- Ti$_{8}$In$_{2}$N$_{4}$SeS [Imm2]: DFT-r2SCAN density of states within about 0.4 eV of the Fermi level 0.507 states/eV per atom, energy of mixing from Ti4InN2S and Ti4InN2Se in the P-6m2 structure 5.712 meV/atom